CuAu-I GaAlAs2, Rh_Ga, ordered alloy by DD-RSH-CAM (remark: less sure for a partly filled d or f shell; a charge may not be stable) → double acceptor level (-/2-) below E_c 0.16 eV